harmonic transition-state theory on r²SCAN+rVV10//rev-vdW-DF2 predicts that the reaction Zn(C2H5)(hfac)* → Zn(hfac)* + C2H5* on Ru(0001) (hfac: hexafluoroacetylacetonate) (remark: the same calculation in rev-vdW-DF2 missed its lab check on barriers; no saddle, as the path falls straight to the products) has a log10 of the forward rate coefficient in s⁻¹ at 200 °C of 11.0, a log10 of the forward rate coefficient in s⁻¹ at 300 °C of 11.0, a log10 of the forward rate coefficient in s⁻¹ at 400 °C of 11.1, a log10 kb (s⁻¹ per site, unit coverages) at 300 °C of 8.1 and a log10 of the reactive sticking probability at 300 °C of 0.0.

harmonic transition-state theory on optB88-vdW//rev-vdW-DF2 predicts that decomposition of adsorbed CH3CH2C(O)CCCHCHC to adsorbed CH3CH2C(C)O and adsorbed CCHCHC on the Mo(321) surface (remark: the same calculation in rev-vdW-DF2 missed its lab check on barriers) has a log10 of the forward rate coefficient in s⁻¹ at 200 °C of 3.4, a log10 of the forward rate coefficient in s⁻¹ at 300 °C of 5.1, a log10 of the forward rate coefficient in s⁻¹ at 400 °C of 6.3 and a log10 kb (s⁻¹ per site, unit coverages) at 300 °C of 0.3.